DFT results

reactant complex of the gas-phase protolysis Hf(N(CH3)2)3Cp + N2H4 → Hf(N(CH3)2)3(NH2NH) + CpH, S = 0; PBE0-D3(BJ)//ωB97X-D3(BJ) (remark: not checked against measurements); enthalpy relative to the separated reactants at 298 K -35.8 kJ mol⁻¹
reactant complex of the gas-phase ligand exchange MoH2Cp2 + Al(N(CH3)2)3 → MoH(N(CH3)2)Cp2 + AlH(N(CH3)2)2, S = 0; ωB97M-V//ωB97X-D3(BJ) (remark: not checked against measurements); enthalpy relative to the separated reactants at 298 K -61.3 kJ mol⁻¹
post-reactive complex for SiH3N(CH3)2 + BBr3 → SiH2BrN(CH3)2 + BHBr2 (ligand exchange, gas phase), S = 0; PBE0-D3(BJ)//ωB97X-D3(BJ) (remark: not checked against measurements); enthalpy relative to the separated reactants at 298 K -151.8 kJ mol⁻¹
the reactant complex of the gas-phase ligand exchange SiH2Cl2 + Si(CH3)3(N(CH3)2) → SiHCl2N(CH3)2 + SiH(CH3)3, singlet; r²SCAN-D4//ωB97X-D3(BJ) (remark: not checked against measurements); enthalpy relative to the separated reactants at 298 K -17.5 kJ mol⁻¹
reactant complex of the gas-phase protolysis ScCp2Cl + N2H4 → Sc(NH2NH)Cp2 + HCl, S = 0; r²SCAN-D4//ωB97X-D3(BJ) (remark: not checked against measurements); enthalpy relative to the separated reactants at 298 K -106.0 kJ mol⁻¹
product complex of the gas-phase oxygen transfer NbHCp2 + N2O → NbH(O)Cp2 + N2, on the triplet surface; ωB97M-V//ωB97X-D3(BJ) (remark: not checked against measurements); enthalpy relative to the separated reactants at 298 K -172.6 kJ mol⁻¹
gas-phase CuI···SiH2Cl2 adduct formed prior to ligand exchange to CuH and SiHCl2I, S = 0; PBE0-D3(BJ)//ωB97X-D3(BJ) (remark: not checked against measurements); enthalpy relative to the separated reactants at 298 K -78.0 kJ mol⁻¹
product complex of the gas-phase silylation Sc(Me-amd)3 + SiH4 → Sc(Me-amd)2(SiH3) + HMe-amd, singlet; HMe-amd: N,N'-dimethylacetamidine, Me-amd: N,N'-dimethylacetamidinate; r²SCAN-D4//ωB97X-D3(BJ) (remark: not checked against measurements); enthalpy relative to the separated reactants at 298 K 65.0 kJ mol⁻¹
pre-reaction complex of the gas-phase abstraction Al(N(CH3)2)3 + O → Al(CH3NCH2)(N(CH3)2)2 + OH, on the triplet surface; PW6B95-D3(BJ)//ωB97X-D3(BJ) (remark: not checked against measurements); enthalpy relative to the separated reactants at 298 K -232.8 kJ mol⁻¹
an intermediate of the gas-phase ligand exchange HfCl4 + BBr3 → HfBrCl3 + BBr2Cl, singlet, with both the old and the new bonds; ωB97M-V//ωB97X-D3(BJ) (remark: not checked against measurements); enthalpy relative to the separated reactants at 298 K -24.3 kJ mol⁻¹
intermediate of the gas-phase ligand exchange Sc(N(CH3)2)3 + Al(CH3)3 → Sc(N(CH3)2)2(CH3) + Al(N(CH3)2)(CH3)2, singlet state, old and new bonds both present; PW6B95-D3(BJ)//ωB97X-D3(BJ) (remark: not checked against measurements); enthalpy relative to the separated reactants at 298 K -195.3 kJ mol⁻¹
entrance complex for the Al(CH3CH)(C2H5)2 + HBr abstraction channel of the gas-phase Br + Al(C2H5)3 reaction, spin-1/2 state; PW6B95-D3(BJ)//ωB97X-D3(BJ) (remark: not checked against measurements); enthalpy relative to the separated reactants at 298 K -182.4 kJ mol⁻¹
gas-phase reactant complex of NiCl2 + HN(CH3)2 -> Ni(N(CH3)2)Cl + HCl (protolysis), on the triplet surface; PW6B95-D3(BJ)//ωB97X-D3(BJ) (remark: not checked against measurements); enthalpy relative to the separated reactants at 298 K -136.3 kJ mol⁻¹
intermediate of the gas-phase ligand exchange Ir(hfac)(CO)2 + BH3 → IrH(CO)2 + BH2OC(CF3)(CHC(CF3)(O)), singlet, with both the old and the new bonds; hfac: hexafluoroacetylacetonate; ωB97M-V//ωB97X-D3(BJ) (remark: not checked against measurements); enthalpy relative to the separated reactants at 298 K -52.8 kJ mol⁻¹
the reactant complex of the gas-phase abstraction MoOCl3 + SiCl3 → MoOCl2 + SiCl4, triplet; r²SCAN-D4//ωB97X-D3(BJ) (remark: not checked against measurements); enthalpy relative to the separated reactants at 298 K -46.9 kJ mol⁻¹
reactant complex of the gas-phase oxidative addition Ir(EtCp) + Cl2 → Ir(EtCp)Cl2, on the triplet surface; ωB97M-V//ωB97X-D3(BJ) (remark: not checked against measurements; strong spin-orbit coupling is left out); enthalpy relative to the separated reactants at 298 K -12.4 kJ mol⁻¹
reactant complex of the gas-phase silylation MoO2(acac)2 + SiH2Cl2 → MoO2(SiHCl2)(acac) + Hacac, singlet; Hacac: acetylacetone (enol), acac: acetylacetonate; PBE0-D3(BJ)//ωB97X-D3(BJ) (remark: not checked against measurements); enthalpy relative to the separated reactants at 298 K -27.7 kJ mol⁻¹
reactant complex of the gas-phase abstraction Ni(dmap)2 + CH3 → Ni(CH3N(CH3)CHCH(CH3)O)(dmap) + CH4, doublet; dmap: 1-dimethylamino-2-propoxide; PW6B95-D3(BJ)//ωB97X-D3(BJ) (remark: not checked against measurements); enthalpy relative to the separated reactants at 298 K -12.0 kJ mol⁻¹
intermediate in the gas-phase exchange of ligands between RuHF4 and BH3 to give RuH2F3 and BH2F, quartet, with both the old and the new bonds; PW6B95-D3(BJ)//ωB97X-D3(BJ) (remark: not checked against measurements); enthalpy relative to the separated reactants at 298 K -92.3 kJ mol⁻¹
gas-phase Sn(CH3)3Cl···Al(CH3)3 adduct formed prior to ligand exchange to Sn(CH3)4 and Al(CH3)2Cl, S = 0; PBE0-D3(BJ)//ωB97X-D3(BJ) (remark: not checked against measurements); enthalpy relative to the separated reactants at 298 K -49.8 kJ mol⁻¹
reactant complex for gas-phase abstraction from Nb(CH3O)5 by OH to give Nb(CH3O)4(HCHO) and H2O, spin-1/2 state; PW6B95-D3(BJ)//ωB97X-D3(BJ) (remark: not checked against measurements); enthalpy relative to the separated reactants at 298 K -90.3 kJ mol⁻¹
reactant adduct in the vapor-phase protolysis step Nb(NH2)2Cl3 + NH3 → Nb(NH2)3Cl2 + HCl, S = 0; ωB97M-V//ωB97X-D3(BJ) (remark: not checked against measurements); enthalpy relative to the separated reactants at 298 K -96.3 kJ mol⁻¹
reactant complex of the gas-phase ligand exchange Ti(CH3CH(CH3)O)4 + Al(CH3)3 → Ti(CH3CH(CH3)O)3(CH3) + Al(CH3CH(CH3)O)(CH3)2, S = 0; PBE0-D3(BJ)//ωB97X-D3(BJ) (remark: not checked against measurements); enthalpy relative to the separated reactants at 298 K -106.8 kJ mol⁻¹
product complex of the gas-phase abstraction Ni(tmeda)Cl2 + Cl → Ni(CH3N(CH2)CH2CH2N(CH3)CH3)Cl2 + HCl, doublet; tmeda: tetramethylethylenediamine; ωB97M-V//ωB97X-D3(BJ) (remark: not checked against measurements; spin-contaminated); enthalpy relative to the separated reactants at 298 K -110.6 kJ mol⁻¹